DFT results

| compound | symmetry | observed | method | result |
|---|---|---|---|---|
| BaSiI | I-42m, tetragonal | - | r²SCAN | computed least direct gap 1.83 eV |
| Be2As2O7 | Pmn21, orthorhombic | - | HSE06 | computed least direct gap 6.24 eV; computed band gap with spin-orbit coupling 6.12 eV; density 3.20 g/cm³; energy above competing phases -14 meV/atom |
| Pb4Al6O12Te | I-43m, cubic | - | HSE06 | computed least direct gap 3.24 eV |
| GaTeI | P3m1 | GaTeI (phase not stated): density 4.75 g/cm³ | HSE06+D3 | computed least direct gap 1.83 eV; density 5.38 g/cm³; energy above competing phases 19 meV/atom |